crystal & case & functional & remark & result \\
\hline
near-interfacial V_O defect with one S atom added, a-SiO$_{2}$ on a-InGaZnO$_{4}$, model #2 & 1.3 Å into the a-InGaZnO$_{4}$ from interface 2 & HSE06 & one site in one model; a metastable level; the glass itself may hold the carrier; includes a wider rearrangement of the stack; an unsure charge correction; its depth differs with its charge; this method missed its lab check & (+4/+3) charge transition level above the VBM of amorphous InGaZnO$_{4}$ 2.61 eV \\
O vacancy in the vicinity of the a-InGaZnO$_{4}$/a-Al$_{2}$O$_{3}$ interface & 3.2 Å deep in the a-Al$_{2}$O$_{3}$ layer measured from interface 1, bonded to 4 Al & HISS & one site in one model; one charge is only metastable; the same calculation in HSE06 missed its lab check & (+1/0) charge transition level above the VBM of amorphous InGaZnO$_{4}$ 4.11 eV \\